Relaxed structures from a DFT study of interstitial O near the interface of SiO2 on Si(111)

They can include metastable forms and reference structures, such as a clean host or a free molecule. Learned potentials proposed many of the starting structures, and made any amorphous part.

A periodic cell (H12O171Si364), relaxed in HSE06:
547
Lattice="11.5491 13.3358 0 -11.5491 13.3358 0 -0.2515 0.7446 30.4363" pbc="T T T"
Si -0.433 13.782 0.513
Si -2.017 17.001 0.525
Si -1.999 3.616 0.564
O 0.961 12.981 0.573
Si -3.995 13.555 0.631
Si -0.08 0.278 0.706
Si 0.036 6.901 0.733
Si 3.801 6.871 0.745
Si -1.959 10.245 0.662
Si -5.937 10.33 0.702
Si 5.642 10.321 0.703
Si 7.68 13.539 0.659
Si 0.045 20.23 0.735
Si 3.77 20.271 0.742
Si -1.933 23.588 0.685
Si 1.872 23.608 0.741
Si 1.958 3.456 0.754
Si 1.977 10.134 0.77
Si -7.785 13.733 0.786
Si 3.917 13.699 0.814
Si 1.969 16.768 0.751
Si -5.86 16.912 0.831
Si 5.687 16.929 0.833
Si -3.918 6.864 0.868
Si -3.925 20.198 0.85
Si -0.081 2.503 1.449
Si -3.946 9.17 1.383
Si 7.619 9.167 1.359
Si -3.883 15.801 1.391
Si 7.664 15.796 1.413
Si -0.124 15.903 1.433
Si 1.907 5.719 1.49
Si -1.925 5.8 1.485
Si -7.78 9.148 1.542
Si -0.03 9.138 1.486
Si 2.145 12.337 1.492
Si -9.686 12.516 1.452
Si -5.903 12.527 1.497
Si -2.102 12.461 1.456
Si 5.784 12.504 1.527
Si 9.59 12.464 1.486
Si 1.916 19.042 1.482
Si -1.936 19.16 1.476
Si -0.031 22.464 1.5
Si 3.858 9.056 1.566
Si -5.851 19.116 1.591
Si 5.678 19.15 1.583
Si -7.725 15.838 1.762
Si 3.842 15.818 1.762
Si -0.067 2.489 3.825
Si -1.953 5.795 3.841
Si -0.059 9.132 3.837
Si -3.922 9.156 3.774
Si 7.634 9.15 3.761
Si -9.687 12.494 3.822
Si -1.998 12.479 3.812
Si 1.881 12.47 3.837
Si 9.566 12.475 3.839
Si -3.891 15.806 3.781
Si -0.073 15.822 3.808
Si 7.661 15.802 3.798
Si -1.951 19.129 3.833
Si 1.886 19.103 3.846
Si -0.057 22.47 3.848
Si 1.883 5.768 3.853
Si -7.762 9.148 3.882
Si 3.806 9.126 3.899
Si -5.848 12.496 3.853
Si 5.72 12.487 3.876
Si -5.849 19.145 3.92
Si 5.695 19.151 3.914
Si -7.748 15.818 4.049
Si 3.809 15.812 4.049
Si -3.896 4.693 4.603
Si -2 8.034 4.597
Si 1.864 8.007 4.617
Si -5.825 8.051 4.642
Si -7.772 11.381 4.64
Si -3.916 11.365 4.606
Si -0.064 11.365 4.596
Si 7.646 11.353 4.617
Si -1.985 14.699 4.605
Si 1.838 14.688 4.647
Si 9.571 14.699 4.62
Si -3.892 18.026 4.602
Si -0.045 18.022 4.643
Si 1.865 21.342 4.618
Si -1.997 21.366 4.596
Si -0.055 24.702 4.615
Si -0.048 4.691 4.652
Si 3.79 4.714 4.731
Si 5.743 8.041 4.654
Si 3.796 11.363 4.654
Si -9.712 14.695 4.666
Si -5.792 14.7 4.669
Si 5.762 14.694 4.682
Si 3.791 18.047 4.727
Si -3.899 4.702 6.962
Si -0.054 4.698 6.999
Si -5.827 8.047 6.995
Si -1.994 8.035 6.968
Si 1.863 8.021 6.969
Si 5.732 8.041 7.004
Si -7.768 11.375 6.998
Si -3.911 11.36 6.967
Si -0.071 11.367 6.957
Si 3.79 11.366 7.008
Si 7.647 11.354 6.976
Si -9.706 14.692 7.02
Si -5.811 14.694 7.013
Si -1.987 14.697 6.967
Si 1.841 14.689 7.006
Si 5.739 14.691 7.023
Si 9.564 14.7 6.98
Si -3.896 18.035 6.961
Si -0.053 18.032 6.992
Si -1.992 21.368 6.968
Si 1.865 21.356 6.97
Si -0.063 24.702 6.972
Si 3.79 4.709 7.055
Si 3.79 18.042 7.052
Si 1.846 10.246 7.746
Si -0.08 0.241 7.791
Si -1.986 3.59 7.757
Si 1.859 3.585 7.792
Si -3.911 6.922 7.774
Si -0.062 6.928 7.762
Si 3.794 6.938 7.779
Si -5.835 10.268 7.775
Si -1.986 10.256 7.763
Si 5.722 10.262 7.784
Si -7.758 13.597 7.787
Si -3.896 13.573 7.772
Si -0.082 13.575 7.781
Si 3.788 13.594 7.784
Si 7.656 13.57 7.777
Si -5.812 16.926 7.764
Si -1.983 16.921 7.751
Si 1.859 16.916 7.786
Si 5.737 16.926 7.766
Si -3.904 20.252 7.78
Si -0.06 20.261 7.759
Si 3.794 20.272 7.78
Si -1.979 23.587 7.769
Si 1.852 23.579 7.752
Si -1.989 3.597 10.104
Si 1.86 3.59 10.136
Si -3.916 6.928 10.138
Si -0.054 6.931 10.12
Si 3.79 6.928 10.122
Si 1.836 10.239 10.1
Si -5.836 10.266 10.131
Si -1.987 10.262 10.129
Si 5.716 10.264 10.136
Si -3.909 13.574 10.121
Si -0.09 13.576 10.139
Si 3.784 13.596 10.15
Si 7.642 13.573 10.126
Si 11.461 13.577 10.147
Si -5.808 16.927 10.106
Si -1.987 16.93 10.099
Si 1.859 16.923 10.132
Si 5.74 16.927 10.108
Si -3.912 20.261 10.142
Si -0.052 20.264 10.117
Si 3.791 20.263 10.124
Si -1.982 23.595 10.134
Si 1.841 23.574 10.105
Si -7.763 13.598 10.152
Si -0.079 2.479 10.887
Si -1.976 5.824 10.889
Si 1.872 5.813 10.912
Si -0.08 9.138 10.944
Si -7.772 9.152 10.879
Si -3.906 9.159 10.917
Si 3.774 9.154 10.875
Si -9.701 12.455 10.883
Si -5.833 12.481 10.934
Si 1.845 12.456 10.88
Si 5.716 12.481 10.933
Si -7.738 15.847 10.89
Si -3.892 15.796 10.885
Si -0.079 15.812 10.884
Si 3.81 15.846 10.888
Si 7.656 15.797 10.887
Si -5.847 19.138 10.909
Si 1.873 19.146 10.911
Si 5.703 19.138 10.912
Si -1.972 19.156 10.886
Si -3.903 22.493 10.919
Si -0.075 22.471 10.945
Si -2.013 12.473 10.958
Si 9.538 12.471 10.962
Si -0.077 2.483 13.227
Si -1.963 5.831 13.235
Si 3.763 9.152 13.212
Si -9.715 12.44 13.227
Si 1.831 12.441 13.224
Si -3.882 15.793 13.231
Si -0.078 15.817 13.226
Si 7.666 15.795 13.233
Si -7.727 15.876 13.235
Si 3.821 15.875 13.233
Si -1.96 19.163 13.231
Si 3.767 22.486 13.217
Si 1.881 5.814 13.271
Si -0.099 9.13 13.322
Si -3.906 9.164 13.278
Si -5.84 12.485 13.298
Si -2.043 12.484 13.331
Si 5.709 12.485 13.297
Si 9.508 12.482 13.333
Si -5.858 19.129 13.266
Si 1.881 19.147 13.271
Si 5.692 19.128 13.27
Si -3.905 22.5 13.277
Si -0.094 22.464 13.321
Si -9.657 14.704 13.835
Si 1.891 14.704 13.836
Si -3.881 4.693 13.934
Si -5.849 8.041 13.945
Si 5.698 8.043 13.938
Si -3.881 18.029 13.925
Si -0.049 4.7 14.021
Si 1.869 8.033 14.046
Si -7.777 11.356 14.022
Si 3.769 11.358 14.015
Si -5.827 14.737 14.021
Si 5.721 14.738 14.019
Si -0.048 18.034 14.021
Si 1.872 21.366 14.049
Si -2.034 8.012 14.137
Si -0.118 11.371 14.065
Si -1.971 14.72 14.113
Si 9.578 14.72 14.11
Si -2.031 21.345 14.127
Si -0.114 24.704 14.066
Si -3.956 11.353 14.182
Si 7.594 11.353 14.182
Si -7.775 18.063 14.18
Si 3.774 18.061 14.181
Si -9.62 14.682 16.117
Si 1.927 14.682 16.118
Si -3.861 17.996 16.236
Si 7.689 17.995 16.247
Si -5.858 8.04 16.261
Si 5.69 8.046 16.252
Si -0.02 4.712 16.366
Si 1.875 8.039 16.398
Si -7.814 11.344 16.366
Si 3.731 11.347 16.358
Si -0.184 11.366 16.422
Si -5.833 14.749 16.364
Si 5.713 14.749 16.361
Si -0.02 18.046 16.368
Si 1.878 21.371 16.401
Si -0.179 24.698 16.422
Si -2.076 7.948 16.535
Si -1.943 14.745 16.505
Si 9.605 14.745 16.499
Si -2.072 21.282 16.52
Si -4.007 11.333 16.601
Si 7.545 11.334 16.6
Si -7.779 18.075 16.625
Si 3.77 18.071 16.626
Si -7.75 13.585 17.024
Si 3.797 13.585 17.021
Si 1.816 3.452 17.146
Si 1.759 10.278 17.082
Si -11.48 13.624 17.054
Si 0.072 13.626 17.062
Si 1.816 16.786 17.149
Si -5.75 16.983 17.149
Si -4.1 20.13 17.139
Si 1.764 23.61 17.088
Si -1.934 3.681 17.23
Si -4.104 6.788 17.16
Si -0.039 6.927 17.168
Si -3.937 13.643 17.166
Si 7.611 13.646 17.16
Si -1.938 17.019 17.228
Si 5.798 16.98 17.156
Si -0.039 20.261 17.166
Si 3.851 7.061 17.298
Si -5.995 10.155 17.269
Si -2.068 10.17 17.313
Si 5.552 10.163 17.258
Si 3.852 20.39 17.304
Si -2.064 23.499 17.303
H -7.806 13.622 18.503
H 3.742 13.618 18.5
O -11.006 13.798 18.633
O 0.554 13.796 18.639
O 1.526 2.996 18.722
O -4.649 6.464 18.708
O 1.633 10.314 18.712
O 1.527 16.33 18.726
O -4.638 19.813 18.688
O 1.648 23.641 18.718
O -4.117 13.859 18.79
O 7.428 13.872 18.783
O -5.409 17.225 18.754
O 6.131 17.215 18.763
O -1.823 3.916 18.867
O 4.132 7.466 18.897
O -6.305 9.849 18.881
O 5.233 9.869 18.87
O -1.836 17.261 18.865
O 4.135 20.783 18.906
O -2.013 23.282 18.949
O -2.025 9.976 18.962
Si 0.166 6.829 19.499
Si -10.355 14.971 19.54
Si 1.203 14.97 19.547
Si 0.165 20.163 19.497
Si -4.995 18.527 19.635
Si 6.555 18.507 19.654
Si 4.527 8.753 19.839
H 1.211 5.854 19.883
Si -7.011 8.731 19.85
H 1.203 19.179 19.879
O -1.294 6.276 20.035
O -1.297 19.617 20.035
O 0.595 8.295 20.1
Si 1.602 9.575 20.137
O -3.583 11.692 20.128
O 7.984 11.685 20.07
Si 8.026 13.29 20.147
O 0.606 21.623 20.104
Si 1.615 22.901 20.143
Si -2.028 4.827 20.201
Si -3.526 13.299 20.167
Si -2.039 18.172 20.2
O 9.534 13.805 20.341
O -9.016 14.432 20.263
O 2.549 14.442 20.269
Si -2.659 10.396 20.388
O -2.014 13.806 20.354
Si -2.65 23.726 20.366
O -3.619 4.912 20.457
O 3.129 9.211 20.505
O -3.63 18.266 20.456
O 3.141 22.534 20.515
O -6.254 18.739 20.642
O 0.125 1.909 20.712
O 0.133 15.24 20.719
O 5.314 18.696 20.689
O -6.021 8.497 21.133
O 5.515 8.535 21.124
O -3.571 9.251 21.063
O -3.578 22.604 21.055
O 1.104 10.663 21.208
O 1.114 23.989 21.214
O -1.502 10.723 21.444
O -4.363 13.849 21.396
O 7.186 13.794 21.391
Si -0.911 14.239 21.441
Si 10.637 14.235 21.429
O -1.497 24.061 21.422
O -1.413 4.159 21.516
O -1.428 17.499 21.513
O -6.803 14.742 21.55
O 4.768 14.746 21.561
Si -8.4 14.806 21.699
Si 3.171 14.811 21.705
O -0.164 12.905 21.949
O -0.158 26.24 21.932
Si 6.689 9.203 22.041
Si -0.123 11.295 22.023
Si -0.119 24.629 22.012
Si -4.846 9.159 22.056
O -8.868 16.297 22.133
O 2.707 16.302 22.144
Si -6.389 18.875 22.25
Si 5.181 18.836 22.297
Si -5.535 14.232 22.393
Si 6.044 14.239 22.395
O 1.349 6.829 22.606
O -5.252 10.619 22.622
O 6.292 10.671 22.598
O 10.015 15.116 22.642
O 1.383 20.161 22.604
O -4.922 6.08 22.699
O 3.904 6.455 22.736
O -1.529 15.13 22.651
O -4.956 19.481 22.651
O -8.915 13.78 22.848
O 3.933 19.773 22.765
Si -1.137 3.347 22.868
O 2.655 13.782 22.851
Si -1.129 16.698 22.866
H 0.574 7.238 22.992
O -6.447 17.461 23.026
H 0.602 20.567 22.98
O 5.1 17.443 23.113
O 0.411 16.797 23.242
O 0.396 3.449 23.271
O -5.972 12.982 23.282
O 5.604 13.028 23.338
O 6.645 15.387 23.343
O -4.981 15.358 23.39
O -4.483 21.784 23.442
Si 1.963 3.395 23.524
O -4.457 8.395 23.45
O 0.026 10.831 23.549
Si 1.972 16.733 23.527
O 0.013 24.175 23.542
Si 2.529 6.35 23.608
Si 2.548 19.68 23.621
Si -5.517 11.576 23.889
Si 6.04 11.594 23.895
Si -4.539 6.889 24.027
Si -4.554 20.267 23.985
O -1.914 4.005 24.104
O 2.435 4.814 24.063
Si -5.587 16.648 24.119
O -1.878 17.373 24.113
O 2.439 18.147 24.084
Si 5.992 16.6 24.16
Si -9.293 14.048 24.408
Si 2.256 14.044 24.405
O -3.141 6.326 24.645
O -3.14 19.707 24.565
O -10.808 13.598 24.677
O 0.739 13.592 24.653
O -9.224 15.637 24.655
O 2.313 15.633 24.659
O -6.736 11.07 24.81
O 4.814 11.081 24.804
H -1.699 13.06 24.83
O -4.356 17.448 24.753
O 7.333 11.744 24.872
O -4.227 11.771 24.861
H 9.847 13.108 24.895
O 7.187 17.405 24.862
O 2.365 7.151 25.015
Si 0.72 10.581 24.972
O 2.3 10.875 24.974
Si -2.937 18.149 25.019
O 2.375 20.487 25.022
Si 0.716 23.92 24.959
O 2.294 24.225 24.96
Si -2.926 4.76 25.076
O -5.755 19.982 25.053
O 5.789 19.969 25.081
O 0.579 9.022 25.312
O 5.028 16.085 25.35
O -6.562 16.254 25.341
O 0.584 22.358 25.291
O -8.252 13.26 25.356
O 3.281 13.256 25.37
Si -8.011 11.678 25.592
Si 3.54 11.676 25.598
Si -0.459 13.057 25.601
Si -0.445 26.398 25.639
O 0.001 11.555 26.04
O -0.004 24.88 26.038
Si 1.465 7.931 26.104
Si 1.469 21.279 26.099
Si -4.01 12.006 26.451
Si 7.532 11.977 26.465
O -2.437 4.649 26.612
O -2.53 18.093 26.579
Si -5.812 19.622 26.636
Si 5.685 19.555 26.65
O 7.502 13.543 26.849
O -3.999 13.572 26.833
O -2.617 11.306 26.893
O 8.937 11.311 26.92
O -0.639 13.986 26.896
Si 5.007 16.498 26.914
Si -6.478 16.616 26.912
O 0.336 7.12 26.961
O 10.97 13.957 26.964
O 5.629 17.988 27.009
O -5.748 18.06 27.03
O 0.342 20.475 26.964
O -4.515 6.859 27.224
O 2.458 8.573 27.211
O -7.791 11.468 27.184
O 3.767 11.462 27.189
O -4.511 20.389 27.164
O 2.462 21.938 27.196
O 4.366 6.808 27.272
O -5.189 11.312 27.279
O 6.362 11.253 27.277
O 4.346 20.148 27.289
O 3.531 16.468 27.544
O -0.657 16.574 27.577
O -7.922 16.687 27.606
O 5.884 15.439 27.749
O -5.669 15.454 27.672
O -3.133 15.848 27.732
O -0.628 3.135 27.815
O -0.938 9.354 27.784
O 8.451 15.767 27.784
Si -2.163 17.12 27.819
O -0.915 22.716 27.797
Si -2.135 3.704 27.893
Si -4.257 14.733 27.927
O -9.978 15.128 27.922
Si 3.758 8.079 28.035
O -6.651 9.245 27.984
O 4.874 9.235 28.036
Si 5.013 10.838 28.017
Si -6.532 10.851 28
Si 7.289 14.69 27.965
Si -0.194 15.074 27.981
Si 3.761 21.444 28.023
Si -0.022 1.654 28.053
O -2.077 7.027 28.112
Si -0.647 7.774 28.078
O -3.511 9.189 28.112
Si -2.273 10.237 28.051
O 1.404 15.051 28.117
O -2.078 20.403 28.104
Si -0.638 21.132 28.081
Si -2.231 23.617 28.102
Si -3.584 7.585 28.282
Si -3.576 20.978 28.301
O -3.473 22.586 28.267
Si 2.63 15.887 28.745
Si -8.86 15.987 28.704
O -2.331 4.414 29.341
O -2.288 17.782 29.299
O -4.245 14.139 29.426
O -0.971 14.712 29.356
O -0.432 1.072 29.501
O 0.012 7.617 29.536
O 3.404 7.668 29.544
O -2.143 11.025 29.452
O -6.479 11.325 29.532
O 5.076 11.341 29.541
O 7.346 14.085 29.458
O 0.017 20.957 29.538
O 3.401 21.072 29.539
O -2.055 24.435 29.478
O 1.985 3.822 29.597
O -8.044 14.925 29.627
O 2.031 17.142 29.6
O -4.251 7.276 29.7
H 1.749 10.907 29.715
O 3.496 14.854 29.653
O -4.265 20.567 29.685
H 1.639 24.31 29.686
H -6.275 17.686 29.788
H 5.281 17.681 29.789
